corundum (aluminium oxide), Y_Al defect, most stable configuration of each charge state | DD-r²SCAN (remark: the supercell may bias an open shell's anisotropy; not checked against measurements) | lowest principal value of the elastic dipole (positive if it expands the crystal) (charge +1, Fermi level at the valence band top): 22.7 eV | middle principal value of the elastic dipole (positive if it expands the crystal) (charge +1, Fermi level at the valence band top): 23.4 eV | highest principal value of the elastic dipole (positive if it expands the crystal) (charge +1, Fermi level at the valence band top): 28.5 eV
(1̄11) facet of monoclinic HfO₂ hydroxylated to 2.3 terminal and 2.3 bridging OH sites per nm², band of the antisymmetric Hf-O stretch of O bonded to two Hf (mixed with the antisymmetric Hf-O stretch of O bonded to three Hf; one mode per cell) at the reacting site after the step O-H* + O-HfCl3* → (O)2HfCl2* + HCl (earlier: HfCl4 binds at O-H and loses Cl as HCl), 1.3 nm² supercell | r²SCAN+rVV10 (remark: the product may have lower forms) | mean length of the stretching bonds: 1.897 Å | Cartesian force constant between the bond's two atoms (along the bond): 25.2 eV/Å² | share of the named motion in the band: 57 %
amorphous SiO₂ with 4.1 OH groups/nm², C atom (in C2H5Ga; bonded to 2 H, C and Ga) of the adsorbed product of the step O-H* + O-GaEt2* → (O)2GaEt* + C2H6 (earlier: GaEt3 binds at O-H and loses Et as C2H6), adsorption density 0.69 nm⁻² | PBEsol ΔSCF on r²SCAN+rVV10 geometries (remark: not checked against measurements; one small patch, and a learned potential made the glass; the surface is metastable, as it has a lower form; the product may have lower forms) | core-level C 1s binding-energy shift (relative to C bonded to 2 H, C and Ga in gaseous GaEt3): 0.98 eV
amorphous Mo80O20, melt-quenched | r²SCAN on PBEsol geometries (remark: a learned potential made the glass) | density of states at the Fermi level: 0.63 states/(eV atom)
atomic silicon overlayer on the platinum (111) surface, 1.29 nm² surface supercell | r²SCAN+rVV10//rev-vdW-DF2 | mean formation energy per adsorbate (0.8 per nm², against SiH4(g) and H2(g)): -1.94 eV | mean formation energy per adsorbate (2.3 per nm², against SiH4(g) and H2(g)): -1.87 eV | mean formation energy per adsorbate (4.7 per nm², against SiH4(g) and H2(g)): -1.76 eV | mean formation energy per adsorbate (5.4 per nm², against SiH4(g) and H2(g)): -1.67 eV | mean formation energy per adsorbate (9.3 per nm², against SiH4(g) and H2(g)): -1.22 eV | mean formation energy per adsorbate (15.5 per nm², against SiH4(g) and H2(g)): -0.85 eV
reaction Ir(EtCp)(cod)(g) + 3/2 Al(CH3)2Cl(g) → IrAl(s) + 1/2 AlCl3(g) + cyclo[C(CCH2)CHCHCHCH](g) + 4 C2H4(g) + 1/4 C2H2(g) + 5/2 CH3(g), cod: 1,5-cyclooctadiene | r²SCAN+rVV10//rev-vdW-DF2 (remark: this method missed its lab check, putting depositions too far uphill) | electronic reaction energy: 7.76 eV | reaction free energy with each gas at 1 bar (200 °C): 2.67 eV | reaction free energy with each gas at 1 bar (300 °C): 1.74 eV | reaction free energy with each gas at 1 bar (400 °C): 0.82 eV
SiMe2(NMe2)2 adsorbed on amorphous InGaZnO4 with 6.9 OH per nm², 0.86 intact molecules per nm² | rev-vdW-DF2//r²SCAN+rVV10 (remark: not checked against measurements; one small patch, and a learned potential made the glass; the surface is metastable, as it has a lower form; a bond of the surface opens) | adsorption energy (negative if bound): -1.20 eV
Cu replacing Si at the (112)[11̄0] STGB in C11b WSi₂, replacing Si at the most compressed boundary site, coverage of one solute atom per 0.82 nm² | r²SCAN (remark: not checked against measurements) | segregation energy from a substitutional site in bulk WSi2 (negative if bound): -0.19 eV
gaseous SiCl, name: chlorosilylidyne radical | ωB97M-V//ωB97X-D3(BJ) | Si 3p share of the extra electron's orbital in the relaxed anion: 92 % | Cl 3p share of the extra electron's orbital in the relaxed anion: 7 % | root-mean-square radius of the extra electron's orbital in the relaxed anion: 2.0 Å
anatase TiO₂ (001) (bulk I41/amd, free-standing slab, 6 cation layers), 2×2 cell, with 1 × (O replaced by 2 Cl) on each face per 57 Å² cell | r²SCAN+rVV10 (remark: the same calculation in HSE06 missed its lab check; the k-mesh can miss a band edge) | ionisation energy (from the bulk band edge, mean of both faces): 8.55 eV
sinoite (disilicon dinitride oxide), Auᵢ defect | r²SCAN with HSE06 band edges (remark: a lower state may be missing; a charge may not be stable; the carriers may be the host's own; a further charge may be stable) | highest stable charge: 2 e
H-terminated Si(100)-(2×1), one H per dimer atom, etch step (*Si)2(*SiH)SiF + HF(g) + HF(g) → (*Si)2SiF2 + *SiH2 + HF(g) (HF breaking the Si-Si dimer bond, with a second HF as the proton's relay), surface unit cell of 1.18 nm² | rev-vdW-DF2//r²SCAN+rVV10 (remark: r2SCAN+rVV10 missed its lab check on barriers) | activation barrier (from the adsorbed state): 1.29 eV | transition-state energy (relative to the separated reactants): 0.65 eV
ionizing collision of an electron with a free ReBr₂ molecule producing ReBr + Br⁺ + 2e | CCSD(T)//ωB97X-D3(BJ) (remark: not checked against measurements; a ground state's spin is unsure) | thermochemical threshold energy at 0 K: 15.63 eV
Rh(CH₂CHCH)* → Rh* + CH₂CHCH* on the Rh(211) surface | RPBE//rev-vdW-DF2 (remark: this method puts whole depositions too far uphill) | reaction energy (each species adsorbed separately): 0.30 eV
zinc-blende aluminium phosphide, Clᵢ defect, best-case growth conditions for incorporation, μ_Cl = -1.88 eV with the elemental standard state as zero | r²SCAN with HSE06 band edges (remark: a lower state may be missing; not checked against measurements) | formation energy with Fermi level at valence band top (charge +1): 2.46 eV | formation energy with Fermi level at valence band top (charge 0): 4.59 eV | formation energy with Fermi level at valence band top (charge -1): 5.56 eV | formation energy with Fermi level in mid gap: 3.60 eV
gallium(III) nitride, Hᵢ defect, charge 0, spin 1/2, about C3v symmetry, nucleus: N with 4 Ga at 1.94 to 1.98 Å and 1 H at 2.14 Å, 2.14 Å from the atom with the most spin, mean of 3 alike | PBEsol on HSE06 geometries (remark: this charge is never the stable one) | isotropic ¹⁴N hyperfine coupling a: 18.3 MHz | axial ¹⁴N hyperfine coupling b (A∥ = a + 2b): 3.10 MHz | quadrupole coupling eQVzz/h of ¹⁴N: 0.21 MHz | net spin on the atom (in its Voronoi cell): 0.062 electrons